| Crystal | Symmetry | Case | Theory | Remark | Result |
|---|---|---|---|---|---|
| gaseous Ga(MeCp)Me | - | name: methyl(methylcyclopentadienyl)gallium | binary-encounter-Bethe (BEB) theory on Hartree-Fock orbitals with an ωB97M-V threshold | this method missed its lab check | maximum total EI cross section 19.9 Å² |
| reaction Cu(Me-amd)* → Cu(CH3NC(CH3)NCH2)* + H* on Al-terminated θ-CuAl2(001) precovered with 2.7 CH3CH(CH2)CH3 per nm² | - | 1.46 nm² cell, Me-amd: N,N'-dimethylacetamidinate | rev-vdW-DF2 | this method missed its lab check on clean surfaces' barriers; the surface itself rearranges; the layer rearranges into a higher form than its reference, and a lower one may exist; the search may have missed a lower arrangement of the layer | barrier height from the adsorbed reactant to the transition state 0.91 eV; TS energy vs. gas-phase reactant -3.50 eV; difference in gas-referenced transition-state energy between the covered and clean surfaces (covered − clean) 0.23 eV |
| amorphous In-Ga-Zn oxide (In:Ga:Zn = 1:1:2) | - | nearest metal to an H on metal at an O vacancy holding two H (charge 0) | DFT-r2SCAN | such values missed their lab check; a learned potential made the glass; some sites include a lasting rearrangement of the glass | average magnitude of C_Q(⁶⁷Zn) over 7 such Zn sites 19.6 MHz; minimum magnitude of the ⁶⁷Zn quadrupolar coupling constant C_Q over 7 sites where that atom is Zn 12.6 MHz; upper end of the range of ⁶⁷Zn C_Q magnitudes across 7 sites occupied by zinc 33.4 MHz; ⁶⁷Zn NQCC (C_Q) magnitude scatter (1σ, N = 7 Zn sites) 7.3 MHz |
| β-Si3N4(0001) with 6.0 NH2 and 6.0 NH per nm² | - | band of the antisymmetric C-H stretch of CH2 bonded to C and Si (one mode per cell) at the reacting site after the step N-H* + Si(nPr)(OMe)3 → N-Si(nPr)(OMe)2* + MeOH, 1.5 nm² cell | DFT-PBEsol | the product may have lower forms | mean bond length ⟨r⟩ of the stretching bonds 1.109 Å |
| bare Cu(100) | - | ordered monolayer of the alcohol C18H38O (R-OH → RO* + ½ H2, R = octadecyl), 5.26 molecules per nm², 2 per cell | optB88-vdW on rev-vdW-DF2 geometries | not checked against measurements; noisy by about 0.05 eV | Φ_bare 4.83 eV |
| the second transition state in the aqueous cleavage of the Si-N bond of Si(OH)3-NHSiH3 (a cluster model of silicon nitride) by OH⁻ | - | 2 further explicit waters, etchant at 1 mol/L, associative path; at this point: H transfer | ωB97M-V/SMD//B3LYP-D4 | - | Si-N Wiberg bond order (bond to the leaving group) 0.47; IAO charge on the central Si atom 1.83 e; IAO charge on the leaving N -1.06 e |
| Ru(Me-amd)2(CO)2 adsorbed on Al-terminated RuAl(100) precovered with 2.5 CH3 per nm² | - | 1.61 nm² cell, Me-amd: N,N'-dimethylacetamidinate | r2SCAN+rVV10//rev-vdW-DF2 | the same calculation in rev-vdW-DF2 missed its lab check on clean surfaces | binding energy to the surface (negative if bound) -2.94 eV; adsorption energy difference from the bare surface (positive if weaker) -0.71 eV |
| bare m-HfO2(001) with adsorbed WCl5 | - | undissociated, 0.95 molecules/nm² | r2SCAN+rVV10 | the surface is metastable, as it has a lower form; at best metastable, as a reacted form is lower in r2SCAN+rVV10 | shortest interfacial Cl-Hf bond, adsorbate Cl to substrate Hf 2.77 Å; shortest interfacial W-O bond, adsorbate W to substrate O 1.81 Å; largest Δd(W-Cl) on adsorption 0.289 Å |
| a-Ga-Zn-O (cation ratio Ga:Zn = 1:5) | - | O atom (bonded to 1 Ga and 3 Zn; 3.58 Å from the defect) at an O vacancy holding two H (charge +2; as one H on metal and a hydroxyl; the missing O was bonded to 2 Ga and 1 Zn; nearest metals Ga at 1.7 Å, Zn at 2.0 Å, Ga at 2.9 Å, Zn at 3.0 Å and Ga at 3.3 Å) | LAK on r2SCAN geometries | such values missed their lab check; a learned potential made the glass | ¹⁷O C_Q 2.02 MHz |
| tantalum carbide (TaC) | Fm-3m | P trapped at a vacancy of Ta, phosphorus with 3 C in its first coordination shell | RPBE on rescaled r2SCAN geometries | not checked against measurements; the small cell strains the interstitial, raising its energy | ZPE-uncorrected E_bind(P_i–vacancy) with attraction taken as positive 5.84 eV; zero-point-corrected vacancy binding energy E_bind of interstitial P (ZPE from r2SCAN, positive when binding is favorable) 5.86 eV |
| N out-diffusion at the ferromagnetic Co(0001) surface | - | weakest-bound N_ads of 2 per cell (4.2 atoms nm⁻²), starting 2.15–4.3 Å below the surface and ending in the first 2.15 Å below it, both at minimum-energy sites, coadsorbates staying on the surface | rev-vdW-DF2 | not checked against measurements | Ea (overall, without ZPE) 1.46 eV; zero-point energy correction to the barrier -0.02 eV; pre-exponential factor k0 of the rate coefficient at 300 °C 7.4e+12 s⁻¹ |
| O/TiN(111) (1 ML in bulk-continuation N sites, 1/3 of the O present as OH) | - | Al atom (in C2H6Al; bonded to 2 C, and to 2 O of the surface) of the adsorbed product of the step O-H* + AlMe3 → O-AlMe2* + CH4, surface coverage 1.08 nm⁻² | r2SCAN ΔSCF on r2SCAN+rVV10 geometries | its lab check passed, but had no case like this; an idealized termination; its calibration, in a metal, may not carry over; the product may have lower forms | BE(Al 2p3/2) relative to the Fermi edge with single-line experimental calibration 73.70 eV |